First-principles data

HSE06 ΔSCF on r2SCAN geometries gives Ba on Hf's site next to Sr on Hf's site in monoclinic HfO2 in P21/c (charge -2, on the O site with 3 Hf at 2.04 to 2.14 Å, atom: Sr with 7 O at 2.27 to 2.88 Å, part of the defect) (remark: such values missed their lab check, which had only other elements) a ΔEB(Sr 3d) relative to Sr_Hf (q = -2) of 0.80 eV.
HSE06 ΔSCF on r2SCAN geometries gives Hg_Ti in tetragonal SrTiO₃ (charge -2, atom: Sr with 12 O at 2.59 to 3.02 Å, 3.3 Å from the defect) (remark: such values missed their lab check, which had only other elements) a Sr 3d core-level shift relative to the perfect crystal of 0.27 eV.
r2SCAN ΔSCF predicts that F on O's site next to Sr on La's site in hexagonal La2O3 in P-3m1 (charge 0, on the O site with 6 La at 2.73 Å, atom: Sr with 6 O at 2.40 to 2.85 Å and 1 F at 2.80 Å, part of the defect) (remark: such values missed their lab check, which had only other elements) has a ΔEB(Sr 3d) relative to Sr_La (q = -1) of 0.23 eV, an initial-state Sr 3d binding-energy shift with respect to the Sr_La defect with charge -1 of 0.20 eV and a final-state component of the Sr 3d CLS (vs. Sr_La with q = -1) of 0.03 eV.